First-principles data

formula  system  functional  remark  result
one Zr atom on a free-standing h-BN sheet, one layer thick, with a 21.8° grain boundary built from 5-7 dislocation cores with N-N bonds  -  rev-vdW-DF2 on r2SCAN+rVV10 geometries  not checked against measurements; a trap on the path costs more to leave; from below, a trap on the path costs more to leave; the highest hop lies on one face, not in the crossing; assumes that the spin changes freely  energy barrier for penetration through the sheet from above, measured from the landing site 0.40 eV; ΔE‡ for upward passage through the sheet, relative to the landing site on the lower face 0.45 eV
SiO2(101) (α-cristobalite, 4.9 OCH3 nm⁻²)  surface O atom (bonded to H and Si; donating an H bond to N; 0.8 Å below the adsorbate-free surface's top heavy atom) beside reacted aniline (split into C7H9N (with CH3 from the slab, with no bond to the surface) and H (on O)), adsorbed at an areal density of 0.61/nm²  r2SCAN on r2SCAN+rVV10 geometries  other products may be lower  ground-state Bader charge of O -1.52 e; QTAIM charge of O in the presence of the core hole, including the hole's charge -0.87 e
gaseous SnH(NH2)  name: amidohydridotin  G0W0@ωB97X-D3(BJ)//ωB97X-D3(BJ)  -  IE of occupied level 1, numbered from the top with degenerate levels merged 8.8 eV
amorphous 4:1:1 indium-gallium-zinc oxide  O atom (bonded to 3 In at 2.12 to 2.20 Å), non-defective cell, melt-quench realization 5  r2SCAN with semicore states  such values missed their lab check; a learned potential made the glass  ¹⁷O C_Q 3.25 MHz
pristine TiN (100) facet  O atom (bonded to C and Si, and to Ti of the surface; O-C 1.43 Å, O-Si 1.70 Å, O-surface Ti 2.21 Å) of intact adsorbed Si(OEt)4, adsorbed at an areal density of 0.86/nm²  r2SCAN ΔSCF on r2SCAN+rVV10 geometries  not checked against measurements; the hole is probably overscreened in this small cell  core-level O 1s binding-energy shift (relative to O bonded to C and Si in gaseous Si(OEt)4, after adding the adsorbate-free surface's work function) -1.34 eV; final-state (screening) part of the O 1s shift (relative to O bonded to C and Si in gaseous Si(OEt)4, after adding the adsorbate-free surface's work function) -2.04 eV
bare CoSi2(111), ending in a Si-Co-Si trilayer  ordered monolayer of the thiol C4H10S (R-SH → RS* + ½ H2, R = butyl)  optB88-vdW on rev-vdW-DF2 geometries  this kind of calculation missed its lab check  most stable coverage by energy per molecule (among 3.28, 4.1 and 5.47) 3.28 molecules/nm²
Si in-diffusion at Mo(321) (stepped surface)  1.8 silicon atoms per square nanometre, from its most stable site on the surface to its most stable site 2.15 to 4.3 Å down  r2SCAN+rVV10 + harmonic transition-state theory on rescaled rev-vdW-DF2 geometries and vibrations  not checked against measurements; a whole plane shifted sideways, so it may depend on the slab's size; a lower route may have been missed; the saddle leads to a state with a displaced host atom  log₁₀(k/s⁻¹) at 200 °C -64.6; log₁₀(k/s⁻¹) at 300 °C -51.2; log₁₀(k/s⁻¹) at 400 °C -41.8
amorphous 2:1:1 indium-gallium-zinc oxide  O atom (bonded to 2 In, 1 Ga and 1 Zn; 3.30 Å from the defect) at an O vacancy holding two H (charge 0; as two H on metals; the missing O was bonded to 1 In, 2 Ga and 1 Zn; nearest metals Ga at 1.7 Å, Zn at 1.8 Å, In at 2.2 Å, Ga at 3.1 Å and In at 3.7 Å)  HSE06 on r2SCAN geometries  such values missed their lab check; a learned potential made the glass  ¹⁷O C_Q 2.34 MHz